Computed values

At the r2SCAN+rVV10 level, MgH2F4 (Pmn21) shows a V/N of 9 Å³/atom.
According to r2SCAN+rVV10, tantalum dioxychloride (No. 63) has a density ρ of 6.54 g/cm^3, a decomposition energy ΔEd (compound minus competing phases) of 9 meV atom⁻¹ and a cohesive energy per atom of 6.52 eV atom⁻¹.
According to r2SCAN, Cu2ZnO2 (I4/mmm) has a net spin moment of 0.0 Bohr magnetons per atom.
At the r2SCAN level, C₁₁H₉O₁₀ (No. 146) shows a ΔHf of -0.7 eV atom⁻¹.